Crystal	Symmetry	Functional	Hole mass (harmonic mean over directions) [m_e]	Shear modulus (Hill average) [GPa]	Young's modulus (Hill average) [GPa]	Poisson's ratio (Hill average)	Longitudinal speed of sound in a polycrystal [km/s]	Transverse speed of sound in a polycrystal [km/s]
CsCuCdS2	Cmme, #67	DFT-r2SCAN	1.490	9.49	25.02	0.319	2.803	1.446